Simulation summary

Calculations on bis(acetylacetonato)dicarbonylruthenium adsorbed on a full inhibitor layer of aniline (bound by aniline → C6H6N* + ½ H2; 4.5 per nm²) on clean TiN (100) facet (1.78 nm² supercell) with rev-vdW-DF2//r2SCAN+rVV10 (remark: not checked against measurements) yield an adsorption energy for molecular (undissociated) adsorption, negative if favorable of -0.53 eV.
Calculations on the reaction [C2H3O2]* + Ru(chd)(CO)3 → [C2H3O2]Ru(chd)(CO)2* + CO (Ru(chd)(CO)3 = tricarbonyl(1,3-cyclohexadiene)ruthenium) at a full inhibitor layer of acetic acid (bound by AcOH → C2H3O2* + ½ H2; 6.7 per nm²), less one molecule per cell, on bare Cu(111) (1.48 nm² cell) with r2SCAN+rVV10 (remark: not checked against measurements) yield a reaction energy before product desorption, relative to the separated reactants of 1.09 eV and an energy of the separated products relative to the separated reactants of 1.10 eV.
With transition-state theory on rev-vdW-DF2//r2SCAN+rVV10, we obtain for the reaction O-[C3H9Si]* + HfCpCl3 → O-Hf(C5H5)Cl2* + [C3H9Si]Cl (HfCpCl3 = trichloro(cyclopentadienyl)hafnium) at a full inhibitor layer of (dimethylamino)trimethylsilane (bound by SiMe3(NMe2) + H* → SiC3H9* + C2H7N; 2.5 per nm²) on amorphous HfO₂ surface with an OH density of 6.7 nm⁻² (supercell area 1.19 nm², p_gas = 10 Pa) (remark: not checked against measurements; one patch of a glass that a learned potential made; with estimated vibrations) a lg(k/s⁻¹) for the reaction starting from the adsorbed state, 250 °C of -11.7.
Calculations on the reaction O-H* + Ir(MeCp)(chd) → O-Ir(chd)* + MeCpH (Ir(MeCp)(chd) = (1,3-cyclohexadiene)(methylcyclopentadienyl)iridium) on methylated amorphous SiO₂ as a model for SiOCH, with 2.8 Si–CH₃ nm⁻² and 1.4 OH nm⁻² (1.45 nm² supercell) with rev-vdW-DF2//r2SCAN+rVV10 (remark: not checked against measurements; one patch of a glass that a learned potential made; the slab may have a lower form) yield a reaction energy before product desorption, relative to the separated reactants of 0.03 eV, an energy of the separated products relative to the separated reactants of 1.30 eV, an overall reaction energy, separated reactants to separated products (annealed surface) of 1.13 eV and a ΔE_des (gaseous product) of 1.27 eV.
Calculations on the reaction C4H9S* → C4H9* + S* at a full inhibitor layer of butanethiol (bound by BuSH → C4H9S* + ½ H2; 7.0 per nm²) on bare Rh(111) (0.99 nm² cell) with r2SCAN+rVV10 (remark: r2SCAN+rVV10's magnetism here may be an artefact) yield a S–C separation at the saddle point for the bond that breaks of 2.32 Å and a lower limit of the transition-state imaginary frequency of 153 cm⁻¹.
Calculations on dimethylbis(methylcyclopentadienyl)hafnium adsorbed on disordered RuO₂/Ru(0001) with 3.8 OH nm⁻², a stand-in for ruthenium's native oxide (1.57 nm² supercell) with RPBE//r2SCAN+rVV10 (remark: not checked against measurements; its electronic state is in doubt; one patch of a glass that a learned potential made) yield an adsorption energy for molecular (undissociated) adsorption, negative if favorable of 0.98 eV.
With optB88-vdW//r2SCAN+rVV10, we obtain for tetrakis(dimethylamido)molybdenum adsorbed on a full inhibitor layer of aniline (bound by aniline → C6H6N* + ½ H2; 2.7 per nm²), less one molecule per cell, on clean (110) facet of W (1.48 nm² supercell) (remark: not checked against measurements; its electronic state is in doubt) an adsorption energy for molecular (undissociated) adsorption, negative if favorable of -1.07 eV.
With transition-state theory on optB88-vdW//r2SCAN+rVV10, we obtain for the reaction O-H* + Ru(acac)2(CO)2 → O-Ru(acac)(CO)2* + Hacac (Ru(acac)2(CO)2 = bis(acetylacetonato)dicarbonylruthenium) on amorphous Al₂O₃ surface with an OH density of 7.2 nm⁻² (supercell area 2.22 nm², p_gas = 10 Pa) (remark: r2SCAN+rVV10 missed its lab check on sticking probabilities; one patch of a glass that a learned potential made; the slab has a lower form) a base-10 logarithm of the per-site net rate in s⁻¹ at 150 °C, assuming no competing reactions of -8.8, a base-10 logarithm of the per-site net rate in s⁻¹ at 250 °C, assuming no competing reactions of -5.4, a base-10 logarithm of the per-site net rate in s⁻¹ at 350 °C, assuming no competing reactions of -4.5 and a base-10 logarithm of the per-site net rate in s⁻¹ at 450 °C, assuming no competing reactions of -4.1.
Calculations on the reaction C8H10N* + H2 → PhNMe2 + H* at a full inhibitor layer of N,N-dimethylaniline (bound by PhNMe2 → C8H10N* + ½ H2; 2.0 per nm²) on clean (110) facet of Mo (1.54 nm² supercell) with r2SCAN+rVV10 (remark: this method missed its lab check on layers' densities and losses) yield an activation energy Ea referenced to the adsorbed state of 0.49 eV, an energy of the transition state with respect to the separated reactants of 0.43 eV, a highest barrier measured from an on-path minimum of 1.86 eV, a reaction energy before product desorption, relative to the separated reactants of -0.57 eV, an energy of the separated products relative to the separated reactants of 2.26 eV and a ΔE_des (gaseous product) of 2.83 eV.
With r2SCAN+rVV10, we obtain for the reaction N-H* + Hf(MeCp)2Me(OMe) → N-Hf(MeCp)2(OMe)* + CH4 (Hf(MeCp)2Me(OMe) = methoxo(methyl)bis(methylcyclopentadienyl)hafnium) on (2×1)-reconstructed Si(100) with each dimer capped by one NH₂ and one H (NH₂ groups all on the same side of the row) (1.18 nm² supercell) (remark: not checked against measurements) a reaction energy before product desorption, relative to the separated reactants of -1.64 eV, an energy of the separated products relative to the separated reactants of -1.55 eV and a ΔE_des (gaseous product) of 0.09 eV.
With optB88-vdW//r2SCAN+rVV10, we obtain for RuO4 adsorbed on a full inhibitor layer of butyltrihydroxysilane (bound by Si(nBu)(OH)3 → SiC4H11O3* + ½ H2; 5.1 per nm²), less one molecule per cell, on bare Ru(0001) (1.57 nm² cell) (remark: not checked against measurements; the adsorbed precursor is ionized, so this holds only at about one per cell; the reference layer relaxed to a lower form) an adsorption energy for molecular (undissociated) adsorption, negative if favorable of -1.21 eV.
Calculations on the reaction O-H* + Ru(tmm)(CO)3 → O-Ru(CO)3(tmm·H)* (Ru(tmm)(CO)3 = tricarbonyl(trimethylenemethane)ruthenium) at a full inhibitor layer of butanethiol (bound by BuSH + OH* → C4H9S* + H2O; 4.1 per nm²), less one molecule per cell, on model native oxide of Mo: a-MoO₃, 4.1 OH nm⁻² (1.46 nm² supercell) with rev-vdW-DF2//r2SCAN+rVV10 (remark: not checked against measurements; one patch of a glass that a learned potential made) yield a reaction energy before product desorption, relative to the separated reactants of -0.25 eV.
With transition-state theory on rev-vdW-DF2//r2SCAN+rVV10, we obtain for bis(cyclopentadienyl)ruthenium adsorbed on Si₀.₅Ge₀.₅(100)-(2×1) slab with one H adsorbed on each atom of the surface dimers (1.22 nm² supercell) (remark: not checked against measurements; one random arrangement of the alloy) an activation energy of non-dissociative desorption at 250 °C (Arrhenius) of 0.42 eV, a base-10 logarithm of the rate constant for desorption of the intact molecule in s⁻¹ at 150 °C of 11.2, a base-10 logarithm of the rate constant for desorption of the intact molecule in s⁻¹ at 250 °C of 12.2 and a base-10 logarithm of the rate constant for desorption of the intact molecule in s⁻¹ at 350 °C of 12.8.
With transition-state theory on rev-vdW-DF2//r2SCAN+rVV10, we obtain for HfCl4 adsorbed on a full inhibitor layer of aniline (bound by aniline → aniline*; 1.3 per nm²) on bare Ir(111) (1.59 nm² cell) (remark: not checked against measurements; with estimated vibrations) an activation energy of non-dissociative desorption at 250 °C (Arrhenius) of 2.39 eV, a base-10 logarithm of the rate constant for desorption of the intact molecule in s⁻¹ at 150 °C of -11.1, a base-10 logarithm of the rate constant for desorption of the intact molecule in s⁻¹ at 250 °C of -5.7 and a base-10 logarithm of the rate constant for desorption of the intact molecule in s⁻¹ at 350 °C of -2.0.
Calculations on the reaction C4H10O3P* + H2 → BuPO3H2 + H* at a full inhibitor layer of butylphosphonic acid (bound by BuPO3H2 → PC4H10O3* + H*; 3.8 per nm²) on clean (001) surface of C54-type TiSi₂ (1.57 nm² supercell) with rev-vdW-DF2//r2SCAN+rVV10 (remark: r2SCAN+rVV10 missed its lab check on layers' densities and losses; a higher saddle may lie on the way; the slab has a lower form) yield an activation energy Ea referenced to the adsorbed state of 0.78 eV and an energy of the transition state with respect to the separated reactants of 0.76 eV.
With rev-vdW-DF2//r2SCAN+rVV10, we obtain for the reaction Ru(EtCp)(NC4H4) → Ru(NC4H4)* + EtCp* (Ru(EtCp)(NC4H4) = (ethylcyclopentadienyl)(pyrrolyl)ruthenium) on distorted bare cubic TaN(100) surface (1.54 nm² supercell) (remark: r2SCAN+rVV10 missed its lab check on barriers; a higher saddle may lie on the way; a structure isn't fully relaxed; crowded by its periodic images; its electronic state is in doubt; the ideal slab's distortion is peculiar to this cell) an energy of the transition state with respect to the separated reactants of -1.49 eV.
With transition-state theory on r2SCAN+rVV10, we obtain for the reaction Mo(CO)2(NO)* + H2 → MoH(CO)2(NO)* + H* (with that H on an atom that held the fragment) on β-Si3N4(0001) with 6.0 OH and 6.0 NH per nm², carrying the product of O-H* + Mo(MeCp)(CO)2(NO) → O-Mo(CO)2(NO)* + MeCpH (1.50 nm² cell, gas at 10 Pa) (remark: not checked against measurements; the precursor's own reaction is doubtful; the product can fall back, so it assumes a further step that takes 1 s; the slab has a lower form; with estimated vibrations) a base-10 logarithm of the per-site net rate in s⁻¹ at 150 °C, assuming no competing reactions of -19.8, a base-10 logarithm of the per-site net rate in s⁻¹ at 250 °C, assuming no competing reactions of -17.9, a base-10 logarithm of the per-site net rate in s⁻¹ at 350 °C, assuming no competing reactions of -16.7 and a base-10 logarithm of the per-site net rate in s⁻¹ at 450 °C, assuming no competing reactions of -15.8.
With HSE06-D3(BJ)//r2SCAN+rVV10, we obtain for the reaction Ru(CO)3(tmm·H)* + H2 → RuH(CO)3* + tmm·H2 on amorphous WO3 with 4.1 OH per nm² (a model of tungsten's native oxide), carrying the product of O-H* + Ru(tmm)(CO)3 → O-Ru(CO)3(tmm·H)* (1.46 nm² cell) (remark: not checked against measurements; one patch of a glass that a learned potential made) a reaction energy before product desorption, relative to the separated reactants of -0.69 eV, an energy of the separated products relative to the separated reactants of -0.28 eV and a ΔE_des (gaseous product) of 0.41 eV.
Calculations on the reaction MoCl5 → MoCl4* + Cl* at a full inhibitor layer of pyridine (bound by pyridine → C5H4N* + ½ H2; 4.2 per nm²) on clean (111) facet of Pt (1.67 nm² supercell) with optB88-vdW//r2SCAN+rVV10 (remark: not checked against measurements; a product has no bond to the surface, and might desorb) yield a reaction energy before product desorption, relative to the separated reactants of -1.24 eV.
With transition-state theory on optB88-vdW//r2SCAN+rVV10 (no better than guessing on published processes), we obtain for the initial uptake of HfCl4 with no inhibitor on bare tetragonal W2N(001), of the β-Mo2N type versus amorphous SiO2 with 4.1 OH per nm² (precursor pressure at the surface 10 Pa) (remark: r2SCAN+rVV10 missed its lab check on sticking probabilities; first steps on ideal surfaces, not a film's selectivity; one patch of a glass that a learned potential made; the slab has a lower form; this approach missed its lab check on selectivity; uptake on W2N(001) may be too high) a log10 of the uptake rate on W₂N(001) over that on SiO₂ at 150 °C of 0.0, a log10 of the uptake rate on W₂N(001) over that on SiO₂ at 250 °C of 0.0 and a log10 of the uptake rate on W₂N(001) over that on SiO₂ at 350 °C of 0.1.
With transition-state theory on HSE06-D3(BJ)//r2SCAN+rVV10, we obtain for the reaction Mo(C6H6)2 → Mo(C6H6)* + C6H6 on amorphous TiO₂ surface with an OH density of 4.1 nm⁻² (supercell area 1.46 nm², p_gas = 10 Pa) (remark: r2SCAN+rVV10 missed its lab check on sticking probabilities; a lower path may exist; a spin crossing wasn't calculated; a structure isn't fully relaxed; one patch of a glass that a learned potential made; the saddle covers only part of the step; the saddle may be that of another motion) a log10 of the reactive sticking probability at 250 °C of -1.0.
With transition-state theory on r2SCAN+rVV10, we obtain for the reaction [C6H6N]* + HfCl4 → Cl* + [C6H6N]HfCl3 at a full inhibitor layer of aniline (bound by aniline + OH* → C6H6N* + H2O; 3.3 per nm²) on hydroxylated hexagonal La2O3(0001), with 10.0 OH per nm² (1.20 nm² cell, gas at 10 Pa) (remark: not checked against measurements; from a constrained structure, not a true saddle; in the adsorbed product the ligand only bridges to the surface; other bonds change too; the constraint may raise the top; the products lie above the transition state; the slab has a lower form; the surface has many forms, and lower ones may exist; with estimated vibrations) a base-10 logarithm of the per-site net rate in s⁻¹ at 150 °C, assuming no competing reactions of 2.8, a base-10 logarithm of the per-site net rate in s⁻¹ at 250 °C, assuming no competing reactions of 1.9 and a base-10 logarithm of the per-site net rate in s⁻¹ at 350 °C, assuming no competing reactions of 1.2.
With transition-state theory on ωB97M-V//r2SCAN+rVV10, we obtain for the reaction Si(nPr)(OMe)3 → Si(nPr)(OMe)2* + OMe* (with one of the surface's OH pulled off it and onto the Si; Si(nPr)(OMe)3 = trimethoxy(propyl)silane) on monoclinic ZrO₂(1̄11), hydroxylated (4.5 bridging OH per nm²) (supercell area 1.33 nm², p_gas = 10 Pa) (remark: r2SCAN+rVV10 missed its lab check on sticking probabilities; a higher saddle may lie on the way; includes a rearrangement of the surface; with estimated vibrations) a lg(k/s⁻¹) for the reaction starting from the adsorbed state, 250 °C of 7.1.